{"compound": "ZrNbFe3Rh(11-20) surface", "space_group": "R3m", "method": "r2SCAN meta-GGA", "surface energy γ [J/m^2]": 2.4}
{"compound": "Zn7Ge(SH)8Cl8(011) surface", "space_group": "P1", "method": "r2SCAN meta-GGA", "surface energy γ [J/m^2]": 0.2}
{"compound": "Ta5Os8Ir27(0001) surface", "space_group": "P-6m2", "method": "r2SCAN meta-GGA", "surface energy γ [J/m^2]": 2.4}
{"compound": "Sc2SiAs(112) surface", "space_group": "I41/amd", "method": "r2SCAN meta-GGA", "surface energy γ [J/m^2]": 0.9}
{"compound": "LiY2SbO6", "space_group": "P21/c", "system": "(011) surface, another cut", "method": "r2SCAN meta-GGA", "surface energy γ [J/m^2]": 1.2}
{"compound": "MgPt4Sn7(110) surface", "space_group": "P-43m", "method": "r2SCAN meta-GGA", "surface energy γ [J/m^2]": 0.8}
{"compound": "CsCl-type ruthenium aluminide(100) surface", "method": "DFT (PBEsol)", "surface energy γ [J/m^2]": 2.9}
{"compound": "SrNi2B2C(110) surface", "space_group": "I4/mmm", "system": "NM calculation", "method": "r2SCAN meta-GGA", "surface energy γ [J/m^2]": 1.3}